Simulation summary

With r2SCAN, we obtain for an O vacancy near the interface of amorphous ZrO2 on amorphous SiO2 (2.0 Å into the amorphous ZrO2 from interface 1, total charge +1, reaction: H in the O vacancy → the vacancy + H on a nearby anion) (remark: one path at one site in one model; the products have a lower arrangement; only H's modes are counted; not checked against measurements) a zero-point correction to the forward barrier (with hydrogen) of -0.061 eV, a zero-point correction to the forward barrier (with deuterium) of -0.043 eV, a zero-point correction to the reverse barrier (with hydrogen) of -0.185 eV, a zero-point correction to the reverse barrier (with deuterium) of -0.131 eV, a zero-point correction to the reaction energy (with hydrogen) of 0.124 eV and a zero-point correction to the reaction energy (with deuterium) of 0.088 eV.

Calculations on an unsupported 6-cation-layer (100) slab cleaved from ferroelectric o-HfO2 (Pca21) (polarization along c, NH3 adsorbed on both sides, 2 per side per 25 Å² surface cell) with r²SCAN on r²SCAN+rVV10 geometries (remark: not checked against measurements; it may have no barrier to the lower form; sensitive to the arrangement of H; only metastable) yield a magnitude of the difference between its faces' vacuum levels of 0.00 eV.

With ωB97M-V/SMD//B3LYP-D4 with no outer waters, we obtain for aqueous [SiO(OH)3]⁻ (tetrahedral, singlet) a HOMO energy of -9.656 eV, a LUMO energy (may be a diffuse state) of 0.748 eV, a continuum solvation energy of -329.1 kJ/mol and a dipole moment (about the center of mass) of 3.57 D.

With PBEsol, we obtain for O interstitial in an W(110)/amorphous Al2O3/W(110) stack (interface 1, 2.2 Å from the electrode's surface plane, 8.8×10¹³ /cm²) (remark: one site in one model; another form of the defect shifts it differently; includes a wider rearrangement of the stack; only its sign was checked against measurements) a shift of the electron barrier (positive if the effective work function rises) of 0.42 eV.

With transition-state theory on r²SCAN+rVV10, we obtain for the reaction O-TaCl4* + AlMe3 → O-TaMeCl3* + AlMe2Cl (ligand swap with a co-reactant; following O-H* + TaCl5 → O-TaCl4* + HCl; the grafted Ta is bonded to one O and one OH of the surface) on hydroxylated α-cristobalite SiO2(101) with 4.9 single silanols per nm² (surface supercell of 1.63 nm²) (remark: not checked against measurements; the products lie above the transition state) a log10 of the rate constant of crossing the barrier in s⁻¹ (from the adsorbed state, 100 °C) of 8.4, a log10 of the rate constant of crossing the barrier in s⁻¹ (from the adsorbed state, 200 °C) of 9.2, a log10 of the rate constant of crossing the barrier in s⁻¹ (from the adsorbed state, 300 °C) of 9.7 and a log10 of the rate constant of crossing the barrier in s⁻¹ (from the adsorbed state, 400 °C) of 10.0.

Calculations on H2SO4(aq) + In(OH)2(AsH2)(H2O)(aq) → S(O)2(OH)(OIn(OH)2(H2O))(aq) + AsH3(aq) (undissociated species, c = 1 mol/L, pure H2O as implicit solvent only) with ωB97M-V/C-PCM//B3LYP-D4 (remark: checked against only a few measurements) yield a Gibbs energy of reaction at 25 °C of -21.4 kJ/mol.

With HSE06, we obtain for a complex of a Si vacancy and a F interstitial defect in Si (charge 0, spin 1/2, about Cs symmetry, nucleus: F with 1 Si at 1.64 Å, part of the defect, 2.88 Å from the atom with the most spin) (remark: in a test radical the isotropic part was over 25% off the all-electron value) a principal ¹⁹F hyperfine value (smallest in size) of 110 MHz, a principal ¹⁹F hyperfine value (middle in size) of 113 MHz, a principal ¹⁹F hyperfine value (largest in size) of 165 MHz and a core-polarization part of the isotropic ¹⁹F hyperfine coupling of -10.6 MHz.

With ωB97M-V//r²SCAN+rVV10, we obtain for GaEt3 adsorbed on β-Si3N4(0001) with 6.0 OH and 6.0 NH per nm² (molecular adsorption, coverage 0.67 nm⁻²) (remark: not checked against measurements; the surface is metastable, as it has a lower form) an adsorption energy (negative if bound) of -1.01 eV.

With r²SCAN-D4//ωB97X-D3(BJ), we obtain for the reaction InHF(g) + e⁻ → InH⁻(g) + F(g) (remark: not checked against measurements) a thermochemical threshold energy at 0 K of 3.36 eV.

With r²SCAN+rVV10, we obtain for the etch step *GaCl + HCl(g) → *GaCl-Cl + H (on 1 N) (HCl splitting its H-Cl bond) on GaN(0001), with three Cl for every four top Ga atoms (initial first coordination shell of one N: four Ga neighbors at 1.93, 1.94, 1.95, 1.98 Å, in-plane cell area 1.05 nm²) (remark: the polar slab has an unscreened field) a length of the new Ga-Cl bond in the product of 2.76 Å.

Calculations on the reaction Si-CH3 + H2S → Si-SH + CH4 of one molecule with one Si-CH3 bond in non-crystalline SiCN hydrogenated to 39 at.% H (cell formula Si36N22C28H54) (one site picked for a low-lying product, d(Si–C) = 1.87 Å, attacked Si bound to 2 N + 2 C, leaving C to 3 H + 1 Si, ∠Si–C–X = 109°, 110°, 114°) with rev-vdW-DF2 on r²SCAN+rVV10 geometries (remark: barely checked against measurements; the glass is a bond-switching model; other bonds change too; probably about 0.2 eV too low, to judge by coupled cluster on molecules) yield a transition-state energy (relative to the free gas and the empty glass) of 1.66 eV and an activation barrier (from the molecule's lowest state beside the bond) of 1.84 eV.

Calculations on an F atom (in C4F6; bonded to C; F-C 1.37 Å; one of 3 alike) of reacted hexafluorobutadiene (inserted into a surface Ge-Si bond) on Si0.5Ge0.5(100)-2×1 with 1 ML of H (one on every dimer atom) (at a coverage of 0.82/nm²) with r²SCAN ΔSCF on r²SCAN+rVV10 geometries (remark: not checked against measurements; one random arrangement of the alloy; other products may be lower) yield a core-level F 1s binding-energy shift (relative to F bonded to C in gaseous C4F6, 1.31 Å from its heavy neighbour) of -3.39 eV, an initial-state part of the F 1s shift (relative to F bonded to C in gaseous C4F6, 1.31 Å from its heavy neighbour) of -1.49 eV and a final-state (screening) part of the F 1s shift (relative to F bonded to C in gaseous C4F6, 1.31 Å from its heavy neighbour) of -1.90 eV.